Computed values

Indium incorporated on the tin sublattice (In<sub>Sn</sub>) in ordered Sn<sub>0.125</sub>Ge<sub>0.875</sub>Te (R3m) was studied in r2SCAN+rVV10 with HSE06 band edges, where its N<sub>unpaired</sub> (q = 0) equals 1 and its N<sub>unpaired</sub> (q = -1) equals 0.00.
Ga on Al's site next to Hf on Al's site in θ-Al2O3 (C2/m) was studied in PBE0, where its pair binding energy for Ga<sub>Al</sub><sup>0</sup> + Hf<sub>Al</sub><sup>+1</sup> ⇌ (Ga<sub>Al</sub>–Hf<sub>Al</sub>)<sup>+1</sup> (energy released on pairing) equals -0.02 eV and its pair binding energy for Ga<sub>Al</sub><sup>0</sup> + Hf<sub>Al</sub><sup>-1</sup> ⇌ (Ga<sub>Al</sub>–Hf<sub>Al</sub>)<sup>-1</sup> (energy released on pairing) equals 0.73 eV.
MnNb<sub>3</sub>O<sub>6</sub> (C2/m) was studied in r2SCAN+U, where its hull distance equals 21 meV per atom and its calculated density equals 6.03 g/cm^3.
An interstitial hydrogen atom (H<sub>i</sub>) in BaTe<sub>2</sub> (I4/mcm) (at the chemical potential limit most favorable to the defect) was studied in r2SCAN+rVV10 with HSE06 band edges (remark: further charges may be stable), where its ΔH<sub>f</sub> (E<sub>F</sub> = E<sub>VBM</sub> + E<sub>g</sub>/2) equals 1.79 eV.